Calculated properties

As₂Se₃ glass, one N2 molecule, most stable site in a single supercell, center 3.27 Å from the nearest unperturbed host atom, shortest guest–host distance d(N–Se) = 3.38 Å; r2SCAN+rVV10 (remark: not checked against measurements; a learned potential made the glass); solution energy E_sol (gas-phase reference, negative = bound): -0.16 eV; solution-energy zero-point correction ΔE_ZPE: 0.02 eV
the gas-phase protolysis Pt(MeCp)(CH3)3 + CH3CH2OH → Pt(CH3CH2O)(CH3)3 + MeCpH, MeCpH: 1-methylcyclopentadiene; transition-state theory with Eckart tunneling on PW6B95-D3(BJ)//ωB97X-D3(BJ) (remark: the same calculation in ωB97M-V missed its lab check on rates); log10 of the bimolecular rate constant in cm³/(molecule·s) at 100 °C (high-pressure limit): -29.0; log10 of the bimolecular rate constant in cm³/(molecule·s) at 200 °C (high-pressure limit): -25.9; log10 of the bimolecular rate constant in cm³/(molecule·s) at 300 °C (high-pressure limit): -24.1; log10 of the bimolecular rate constant in cm³/(molecule·s) at 400 °C (high-pressure limit): -22.8
single In atom adsorbed on Si(111) with a monolayer of Cl (one atop each top-layer Si atom); transition-state theory on rev-vdW-DF2 with r2SCAN+rVV10's prefactor (remark: the same calculation in r2SCAN+rVV10 missed its lab check on barriers; only a scale, as the barrier is under 3 kT); surface-diffusion hop rate per path, lowest-barrier direction, 250 °C: 1.1e+11 s⁻¹; surface-diffusion hop rate per path, lowest-barrier direction, 400 °C: 1.9e+11 s⁻¹
2H-MoS2 in P63/mmc, F on S's site next to interstitial H, 2H polytype, at the measured lattice, charge -1, Cs symmetry, local vibrational mode: the 2nd highest of 4; DFT-PBEsol; harmonic vibrational frequency: 1102 cm-1
the reaction Ru(CH2CHCHCH2)(PhEt)* → Ru(CH2CHCHCH2)* + PhEt* on Ru(10-15) precovered with 5.9 NH per nm², 1.69 nm² cell, PhEt: ethylbenzene; r2SCAN+rVV10//rev-vdW-DF2 (remark: the same calculation in rev-vdW-DF2 missed its lab check on clean surfaces' barriers; the barrier may be far too high, as the path may not begin at the reactant's lowest pose; the layer rearranges into a higher form than its reference, and a lower one may exist; the search may have missed a lower arrangement of the layer; the clean surface's value is doubtful); TS energy shift, covered minus clean surface, gas-referenced: 2.80 eV
NbP in I4₁md, tetragonal, freestanding 1.09 nm thick membrane with (112) surface orientation, made, thickness: 10 atomic layers, termination: asymmetric (Nb on top), adsorbate: F (ordered, top side only), coverage: 3.4 atoms/nm²; PBEsol on rescaled r2SCAN geometries (remark: functionals differ widely on its moments); Fermi-level DOS normalized per conductor atom: 0.475 states/(eV atom)
Ga-Zn-O in the amorphous phase (Ga:Zn at. ratio 1:2), Ga atom (neighbours O at 1.84, 1.87 and 1.89 Å; nearest metal Zn at 2.57 Å; 2.09 Å from the defect) with the most spin in its sphere at an O vacancy (charge +1; the missing O was bonded to 2 Ga and 1 Zn; nearest metals Zn at 1.4 Å, Ga at 2.1 Å, Ga at 2.5 Å, Ga at 2.7 Å and Ga at 3.3 Å); HSE06 on r2SCAN geometries (remark: not checked against measurements; a learned potential made the glass; this method's Ga and In couplings were 30 to 70% too small in two measured radicals; the isotropic part lacks core polarization; this form is never the stable one in HSE06); A_iso(⁶⁹Ga): 1950 MHz; ⁶⁹Ga principal HFCC (smallest in magnitude): 1869 MHz; principal ⁶⁹Ga hyperfine coupling constant of intermediate magnitude: 1870 MHz; largest-magnitude ⁶⁹Ga A-tensor principal component: 2113 MHz
C in Fd-3m, cubic, substitutional Ti on the C site at the 90° Shockley partial dislocation, Burgers vector 1/6⟨112⟩, line along ⟨110⟩, glide plane (111), core structure: glide set, with the double-period reconstruction, one defect per 10.1 Å of line; HSE06 on r2SCAN geometries (remark: not checked against measurements); equilibrium charge state q at the dislocation core for EF = E_VBM + Eg/2: 0.00 e; ground-state charge of the defect in bulk material away from the dislocation, EF at the middle of the band gap: 0.00 e; Fermi level above the bulk VBM at which the defect at the core changes between charge states 0 and -2: 3.35 eV; 0/-1 charge-state transition energy in the bulk crystal, away from the dislocation, referenced to the bulk valence band edge: 4.20 eV
HF₂⁻ attack on a Ge(SiH₃)₃-OH cluster representing SiGe with Ge–O bond rupture in aqueous medium, extra explicit waters: 3, etchant: 1 M, mechanism: associative; ωB97M-V/SMD//B3LYP-D4 (remark: this method missed its lab check); gas-phase electronic energy component of the Gibbs free energy of activation at 25 °C: -20.9 kJ mol⁻¹; continuum solvation contribution to ΔG‡ at 25 °C: 24.2 kJ mol⁻¹; contribution of the zero-point energy change to the free energy of activation at 25 °C: -7.0 kJ mol⁻¹; thermal enthalpy contribution to ΔG‡ at 25 °C: 3.0 kJ mol⁻¹; -TΔS term in the Gibbs free energy barrier at 25 °C: 46.9 kJ mol⁻¹
In-Zn-O in the amorphous phase (In:Zn at. ratio 5:1), Zn atom (bonded to 4 O at 1.94 to 2.05 Å), defect-free quenched configuration #6; DFT-r2SCAN (remark: such values missed their lab check; a learned potential made the glass); QCC C_Q for Zn-67: -20.8 MHz; asymmetry parameter η of the electric field gradient tensor: 0.44
fluorite CaF₂, chromium in an interstitial position (Crᵢ); DFT-r2SCAN; dNN(Cr–F) at q = +4: 1.98 angstrom; dNN(Cr–F) at q = +3: 1.94 angstrom; dNN(Cr–F) at q = +2: 2.03 angstrom; dNN(Cr–F) at q = +1: 2.33 angstrom; dNN(Cr–F) at q = -1: 2.26 angstrom; dNN(Cr–F) at q = -3: 2.29 angstrom
*CH₃CH → *CH₃ + *CH on the Al-terminated (100) facet of NiAl; RPBE//rev-vdW-DF2 (remark: not checked against measurements); reaction energy at infinite separation of the adsorbed species: -0.43 eV
short-circuited Ru(0001)/wurtzite Al₀.₈₆B₀.₁₄N(0001)/Ru(0001) capacitor, 8 cation planes thick, ordered alloy with zigzag chains of the rarer cation, hcp Ru strained to fit the film, single domain, at the interface that the polarization points toward; r2SCAN+rVV10 (remark: not checked against measurements; an interface reacted); distance between the film's outermost cation plane and the first electrode plane: 2.52 angstrom; corrugation of the electrode plane nearest the film: 0.06 angstrom; σ_Bader (electrode half next to the interface): -5.48 e/nm²; avg. Bader charge, outermost film N: -2.36 e; maximum vertical offset Δz of the film's N from its outermost cations (positive toward the electrode): -0.49 angstrom
clean (110)-oriented InAs surface, surface In atom (bonded to H and 3 As; 0.1 Å below the adsorbate-free surface's top heavy atom) beside the adsorbed product of the step H2 → H* + H* (H2 dissociates at a bond to H), surface coverage 0.64 nm⁻²; PBEsol ΔSCF on r2SCAN+rVV10 geometries (remark: its lab check passed, but had no case like this; its calibration, in a metal, may not carry over; the product may have lower forms); BE(In 3d5/2) relative to E_vac of the surface prior to adsorption (single-line experimental calibration): 448.80 eV
RuSi in Pm-3m, cubic, uniaxial strain ⊥ (111), zero transverse strain; DFT-r2SCAN (remark: past the first instability in r2SCAN); deformation energy ΔE at 63% strain in tension: 1450.0 meV atom⁻¹; deformation energy ΔE at 66% strain in tension: 1527.7 meV atom⁻¹; deformation energy ΔE at 69% strain in tension: 1605.1 meV atom⁻¹; deformation energy ΔE at 72% strain in tension: 1682.3 meV atom⁻¹
W₂C in P-31m, trigonal, In impurity, rich limits from the elemental reference phases or the onset of spontaneous vacancy formation, neglecting secondary compound phases; optB86b-vdW on r2SCAN geometries (remark: the same calculation in r2SCAN missed its lab check; this route is in doubt); equilibrium activation energy Q for diffusion via W vacancies in the W-rich limit, measured from its lowest-energy site: 4.41 eV; equilibrium Ea for W-vacancy-assisted diffusion from the ground-state site, C-rich: 4.33 eV
Hf₀.₅Zr₀.₅O₂/SiO₂ gate stack on Si(001), Hf atom (bonded to 5 O at 1.91 to 2.21 Å and 1 H at 2.35 Å; bonded to the added H; 2.9 Å into the amorphous Hf0.5Zr0.5O2 from the SiO2/Hf0.5Zr0.5O2 interface nearest the channel's lower face) at interstitial H (charge -1; 4.7 Å into the amorphous Hf0.5Zr0.5O2 from the SiO2/Hf0.5Zr0.5O2 interface nearest the channel's lower face) in a stack; PBEsol ΔSCF on HSE06 geometries (remark: atoms' shifts narrowly missed their lab check; one small model of the interface; without the defect, a final state kept from drawing electrons into an empty level; a final state kept from drawing electrons into an empty level; the frozen core made Hf's shifts 21% too large in test molecules); ΔBE (Hf 4f, same atom, with defect minus without): -0.09 eV; contribution of initial-state effects to the hafnium 4f XPS shift compared with the same atom without the defect: -0.03 eV; final-state contribution to the Hf 4f core-level shift relative to the same atom without the defect: -0.06 eV
amorphous In-Ga-Zn oxide (In:Ga:Zn = 1:4:1), O atom (neighbours Ga at 1.85 Å (which has 4 O), Ga at 1.92 Å (5 O), Ga at 1.95 Å (4 O); 3.72 Å from the defect) at interstitial H (charge -1; as H on metal; nearest metals In at 1.9 Å, Ga at 1.9 Å, Zn at 2.6 Å, Ga at 2.8 Å and Zn at 3.1 Å); HSE06 on r2SCAN geometries (remark: such values missed their lab check; a learned potential made the glass; usually not the lowest form at this charge; includes a lasting rearrangement of the glass); ¹⁷O quadrupole coupling C_Q (eQV_zz/h): 3.71 MHz; asymmetry parameter η of the electric field gradient tensor: 0.05
GaAs, gallium–hydrogen complex (Ga_{As}–Hᵢ), total magnetic moment 1 μB for q = 0 and 0 μB for q = -1; DD-r2SCAN (remark: such values missed their lab check); FWHM at 0 K of the luminescence from electron capture by a centre of charge 0: 0.17 eV; luminescence band width at 0 K for capture of a hole by the defect with charge -1: 0.11 eV
adsorbate-free Cu(100), Hf atom (bonded to 4 Cl, and to 5 Cu of the surface) of intact adsorbed HfCl4, surface coverage 0.99 nm⁻²; r2SCAN ΔSCF on r2SCAN+rVV10 geometries (remark: not checked against measurements; less sure for a transition metal in a compound); XPS chemical shift of Hf 4f7/2 vs. Hf bonded to 4 Cl in HfCl₄(g) (adsorbate-free surface work function added): -3.73 eV; initial-state Hf 4f7/2 binding energy shift (vs. Hf bound to 4 Cl in gaseous HfCl₄, work function of the adsorbate-free surface added): -0.56 eV; final-state (FS) term of the Hf 4f7/2 CLS (ref. Hf bound to 4 Cl in HfCl₄ gas, adsorbate-free surface WF added): -3.17 eV
4H-SiC, arsenic–magnesium complex (As_{Si}–Mg_{Si}), 4H polytype, charge +1, spin 1, on the hexagonal site of Si and the quasi-cubic site of Si, about Cs symmetry, nucleus: Si with 4 C at 1.85 to 1.89 Å, 3.77 Å from the atom with the most spin, mean of 2 alike; DFT-HSE06; net spin within the atom's Voronoi cell: 0.005 electrons; PAW-sphere s spin population of the atom: -0.003 electrons; d-projected spin magnetization within the atom's PAW sphere: 0.009 electrons
zinc-blende SiGe in F-43m, Tc on Si's site, an ordered alloy, in its lowest form at each charge; DD-r2SCAN (remark: not checked against measurements); principal value of the isotropic elastic dipole tensor, P, for q = -1 and EF = E_VBM (positive = expansive): 1.1 eV
monoclinic ZrO2 in P21/c, Ni on Zr's site, charge -1, spin 1/2, about C1 symmetry, nucleus: O with 1 Ni at 2.00 Å and 3 Zr at 2.18 to 2.30 Å, 2.0 Å from the atom with the most spin; DFT-HSE06; smallest-magnitude principal value of the ¹⁷O hyperfine tensor: -7.83 MHz; intermediate-magnitude principal value of the ¹⁷O hyperfine tensor: 9.10 MHz; ¹⁷O A-tensor eigenvalue of largest magnitude: -9.60 MHz; core-polarization contribution to the ¹⁷O isotropic hyperfine coupling constant: -5.65 MHz
amorphous InGaZnO₄ with 6.9 OH/nm², band of the scissor of SiH2 bonded to N and O (one mode per cell) at the reacting site before the step O-H* + O-SiH2(NHtBu)* → (O)2SiH2* + tBuNH2 (earlier: SiH2(NHtBu)2 binds at O-H and loses NHtBu as tBuNH2), 1.2 nm² per periodic cell; DFT-PBEsol (remark: not checked against measurements; one small patch, and a learned potential made the glass); IIR per cell (E ⊥ surface): 0.8 km/mol